According to HSE03, the (11-20) surface of InAlAsSb [R3m] (8.8 Å film) has an ionization potential (IP) of 5.23 eV. At the SevenNet-l3i5 (machine-learned potential) level, a neutral O vacancy in alpha-tellurium dioxide (24-atom cell, Te-rich) shows an energy of formation of 0.96 eV. According to PBEsol, the tetragonal TaWO4(110) surface [#109] (7.4 Å film) has a calculated energy gap of 0.00 eV. According to PBE, Cd on the Ga site in full-Heusler Co2MnGa (1 in 8) has a lattice parameter along the a axis of 5.747 Å, a mean dopant-site bond length (CN = 8) of 2.578 Å and a volume change per atom of 1.630 %.